Simulation summary

Ca2Al2O5 (Ima2), Zr substituting for Al (4-fold site), 1 in 8
functional: BEEF-vdW
calculated widest gap near the Fermi level: 2.419 eV
calculated gap between filled and empty levels: 0.689 eV

tetragonal palladium platinum sulfide (PdPt3S4) (P4_2/m, No. 84), phosphorus substitutional on sulfur (PS), 1 in 16
functional: HSE06
remark: doubtful
net spin moment of the cell: 1 μB

hexagonal lanthanum manganese tin germanide (LaMn6Sn4Ge2) (P6/mmm, No. 191), (10-11) surface, 8.1 Å film
functional: PBEsol
surface energy: 1.43 J/m²

rhombohedral Ti8C5O3 (R-3m, No. 166), neutral titanium monovacancy (VTi) (next to 4 C and 2 O), 32-atom cell, from the pure elements
functional: r2SCAN
formation energy: 4.91 eV

Mg3Zn3S5Se (Cm)
functional: HSE06
shortest distance between two atoms: 2.348 Å

CaAuAs (P31m), neutral Ca vacancy, 27-atom cell, from the pure elements
functional: optPBE-vdW
remark: doubtful: it includes the strain energy of another functional's geometry
formation energy: 3.16 eV

hexagonal intermetallic Mg4IrRhSn2 (P-6m2, No. 187), cobalt substitutional on rhodium (CoRh), 1 in 4
functional: PET-OMat-S (machine-learned potential)
substitution energy: 1.35 eV

monoclinic CrNb5CN5 (Pm, No. 6), hafnium substitutional on niobium (HfNb) (site 2 of 5), 1 in 10
functional: r²SCAN+rVV10
remark: not the ground state; doubtful
net spin moment of the cell: 5.812 μB

orthorhombic In7As5Sb2 (Immm, No. 71), neutral interstitial arsenic (As_i), 28-atom cell
functional: HSE06
density of states within about 0.4 eV of the Fermi level: 0.289 states/eV per atom

AgCuAl2S4 (I-42m)
functional: PBEsol
lowest optical phonon at the zone centre (negative if imaginary): 68.79 cm⁻¹

monoclinic molybdenum arsenide (MoAs2) (C2/m, No. 12)
functional: r²SCAN+SOC
density of states within about 0.2 eV of the Fermi level: 0.325 states/eV per atom

orthorhombic tungsten molybdenum vanadium selenide (WMo2VSe8) (Pmm2, No. 25)
functional: r²SCAN+rVV10
density of states within about 0.4 eV of the Fermi level: 0.322 states/eV per atom

tetragonal intermetallic V8Ru(110) surface (I4/mmm, No. 139), 12.6 Å film
functional: PBEsol
work function: 4.86 eV

tetragonal intermetallic Sr2Pt4PdGa3 (P-4m2, No. 115), cadmium substitutional on gallium (CdGa) (8-fold site), 1 in 12
functional: optB88-vdW
density of states within about 0.4 eV of the Fermi level: 0.428 states/eV per atom

V3Al (Cmmm), neutral Al vacancy, 36-atom cell, Al-rich
functional: r2SCAN
formation energy: 2.11 eV

tetragonal hafnium telluride (HfTe4) (P4/mcc, No. 124)
functional: PET-OMat-S (machine-learned potential)
shear modulus (Hill average): 18.71 GPa
Young's modulus (Hill average): 44.25 GPa
elastic constant C11: 68.69 GPa
elastic constant C12: 5.72 GPa
elastic constant C13: 3.70 GPa
elastic constant C33: 48.49 GPa

orthorhombic magnesium rhodium silicide (Mg2Rh3Si) (Cmmm, No. 65), (010) surface, 12.7 Å film
functional: r²SCAN+SOC
surface energy: 1.90 J/m²

Ga3AlPAs3 (Pc), neutral Ga interstitial, 32-atom cell
functional: LAK
calculated widest gap near the Fermi level: 0.463 eV
calculated gap between filled and empty levels: 0.000 eV

rhombohedral intermetallic Fe3Co2Ni2 (R3m, No. 160)
functional: LDA
remark: doubtful: it includes the strain energy of another functional's geometry
formation energy: 0.11 eV per atom

tetragonal intermetallic Pt7Ga2Sn (I4/mmm, No. 139)
functional: r²SCAN+SOC
density of states within about 0.2 eV of the Fermi level: 0.312 states/eV per atom

erbium titanium germanide (ErTiGe), (001) surface slab, about 8 Å thick, with La for the outermost Er
functional: HISS
calculated band gap: 0.00 eV

AlTa2C MAX phase
functional: PBEsol
calculated band gap: 0.00 eV
observed: band gap 0 eV (211 MAX phase, a metal, no gap)

rhombohedral intermetallic Sc4Rh2CoZn (R-3m, No. 166), lanthanum substitutional on scandium (LaSc) (next to 1 Co, 4 Rh, 6 Sc and 3 Zn), 1 in 16
functional: r2SCAN
lattice constant a: 4.581 Å
lattice constant c: 22.51 Å
mean distance from the doped site to its 14 nearest neighbours: 3.111 Å
change in volume per atom: 2.633 %

cubic intermetallic TmHg(110) surface (Pm-3m, No. 221), 7.8 Å film
functional: SevenNet-0 (machine-learned potential)
surface energy: 0.67 J/m²

In5P3AsSb (Cm), neutral O interstitial, 30-atom cell
functional: HSE06
largest shift of a host atom: 0.604 Å

La2Pd2Ge (P4/mbm), (100) surface, 11.3 Å film
functional: HSE06
remark: doubtful: it includes the strain energy of another functional's geometry
surface energy: 0.95 J/m²

monoclinic tantalum chromium sulfide (Ta2CrS6) (C2/m, No. 12), isolated sheet, 2 layers
functional: PBEsol
calculated band gap: 0.00 eV

cubic lead fluoride (PbF3) (Fm-3m, No. 225)
functional: GLLB-SC
mean electron effective mass: 0.54 electron masses

triclinic AuKI4O12 (P1, No. 1), tin substitutional on iodine (SnI) (site 3 of 4), 12.5% Sn
functional: r2SCAN
lattice constant a: 5.779 Å
lattice constant b: 7.104 Å
lattice constant c: 7.795 Å
mean distance from the doped site to its 3 nearest neighbours: 1.987 Å
change in volume per atom: -4.263 %

orthorhombic intermetallic Ca2Pt2Sn(100) surface (Immm, No. 71), 4.4 Å film
functional: PBEsol
calculated band gap: 0.00 eV

RhAl8 (I4/mmm), (100) surface, 8.4 Å film
functional: r²SCAN+SOC
work function: 4.00 eV

tetragonal intermetallic Mg4NbPd5(101) surface (P4/mmm, No. 123), 8.7 Å film
functional: HSE06
calculated band gap: 0.00 eV